At the r²SCAN on r²SCAN+rVV10 geometries level, an F atom (bonded to C, and to Si of the surface) of intact adsorbed CF4 on pristine β-Si$_3$N$_4$(0001) (surface coverage 0.67 nm⁻²) (remark: the surface is metastable, as it has a lower form; at best metastable, as a reacted form is lower) shows a net Bader charge of the fluorine atom in the ground state of -0.70 e, a Q$_{Bader}$ of F (final state, incl. core-hole charge) of 0.00 e and an adsorbate Bader electron gain in the core-hole state (overstates charge transfer) of 0.12. At the r2SCAN level, an added F atom (bonded to 1 Ti at 2.03 Å and 2 Hf at 2.10 to 2.24 Å; 1.7 Å into the amorphous HfO2 from the electrode's outer plane) at interstitial F (1.7 Å into the amorphous HfO2 from the electrode's outer plane) in a stack of a-HfO$_2$ between two TiN(001) contacts (remark: one small model of the interface; the stack has a lower, rebuilt form; includes a wider rearrangement of the stack; atoms move off their sites) shows a ground-state net Bader charge on the fluorine atom of -0.79 e and a number of extra electrons on the core-ionised atom in bands within approximately 1 eV of the Fermi level of 0.00.